* pyrite-type magnesium ditelluride in No. 205, +3% biaxial strain in the (111) plane: DFT-PBEsol calculated electronic band gap 1.07 eV